r2SCAN+rVV10 shifted to the HSE06 gap run on Ba3TeSe2 (P-3m1, No. 164) finished: calculated absorption edge offset above E_g = 0.35 eV, direct-transition absorption onset at α = 10 × 10⁴ cm⁻¹ = 3.06 eV, direct-transition absorption coefficient α(589 nm) = 0.00 per μm, maximum theoretical PV efficiency for a 0.5-micrometer-thick absorber (direct absorption only) = 6.6 %